Calculated properties

r2SCAN predicts that an In atom (neighbours O at 2.09, 2.10, 2.12, 2.16 and 2.24 Å; nearest metal In at 3.06 Å; 2.15 Å from the defect) at an O vacancy (charge +1; the missing O was bonded to 3 In and 1 Zn; nearest metals In at 1.8 Å, In at 2.2 Å, Zn at 2.2 Å, In at 2.8 Å and In at 3.6 Å) in amorphous In-Zn oxide (In:Zn = 2:1) (remark: not checked against measurements; a learned potential made the glass; it may ionize in a larger cell; this method's Ga and In couplings were 30 to 70% too small in two measured radicals; the isotropic part lacks core polarization; this form is never the stable one in HSE06) has a ¹¹⁵In hyperfine tensor average (Axx + Ayy + Azz)/3 of 338 MHz, a principal value of A(¹¹⁵In) with the smallest magnitude of 317 MHz, a ¹¹⁵In hyperfine coupling tensor principal component (intermediate in magnitude) of 319 MHz and a principal value of A(¹¹⁵In) with the largest magnitude of 379 MHz.

LAK on r2SCAN geometries predicts that an In atom (neighbours O at 2.05, 2.06, 2.06 and 2.07 Å; H at 1.98 Å; nearest metal Zn at 2.98 Å; 1.98 Å from the defect) at interstitial H (charge 0; as H on metal; nearest metals Zn at 1.6 Å, In at 2.0 Å, Zn at 2.5 Å, Zn at 2.7 Å and Ga at 3.0 Å) in amorphous InGaZnO4 (remark: a learned potential made the glass; the structure isn't a minimum in HSE06; the isotropic part lacks core polarization; this form is never the stable one in HSE06) has a ¹¹⁵In hyperfine tensor average (Axx + Ayy + Azz)/3 of -188 MHz, a principal value of A(¹¹⁵In) with the smallest magnitude of -169 MHz, a ¹¹⁵In hyperfine coupling tensor principal component (intermediate in magnitude) of -192 MHz and a principal value of A(¹¹⁵In) with the largest magnitude of -205 MHz.

r2SCAN gives an In atom (neighbours O at 2.05, 2.12, 2.14 and 2.32 Å; nearest metal Zn at 3.21 Å; 1.99 Å from the defect) with the most spin in its sphere at an O vacancy (charge +1; the missing O was bonded to 3 In and 1 Zn; nearest metals In at 2.0 Å, In at 2.3 Å, Zn at 2.4 Å, In at 2.4 Å and Zn at 3.2 Å) in amorphous In-Ga-Zn oxide (In:Ga:Zn = 4:1:1) (remark: not checked against measurements; a learned potential made the glass; it may ionize in a larger cell; this method's Ga and In couplings were 30 to 70% too small in two measured radicals; the isotropic part lacks core polarization; this form is never the stable one in HSE06) a ¹¹⁵In hyperfine tensor average (Axx + Ayy + Azz)/3 of 2620 MHz, a principal value of A(¹¹⁵In) with the smallest magnitude of 2548 MHz, a ¹¹⁵In hyperfine coupling tensor principal component (intermediate in magnitude) of 2551 MHz and a principal value of A(¹¹⁵In) with the largest magnitude of 2760 MHz.

HSE06 on r2SCAN geometries predicts that an In atom (neighbours O at 2.08, 2.09, 2.11, 2.12 and 2.25 Å; nearest metal Ga at 3.12 Å; 4.31 Å from the defect) at an O vacancy (charge +1; the missing O was bonded to 1 In, 2 Ga and 1 Zn; nearest metals In at 1.8 Å, Ga at 2.1 Å, Zn at 2.1 Å, Ga at 2.2 Å and In at 3.8 Å) in amorphous In-Ga-Zn oxide (In:Ga:Zn = 3:1:2) (remark: not checked against measurements; a learned potential made the glass; it may ionize in a larger cell; this method's Ga and In couplings were 30 to 70% too small in two measured radicals; the isotropic part lacks core polarization; this form is never the stable one in HSE06) has a ¹¹⁵In hyperfine tensor average (Axx + Ayy + Azz)/3 of 98.0 MHz, a principal value of A(¹¹⁵In) with the smallest magnitude of 96.0 MHz, a ¹¹⁵In hyperfine coupling tensor principal component (intermediate in magnitude) of 96.0 MHz and a principal value of A(¹¹⁵In) with the largest magnitude of 102 MHz.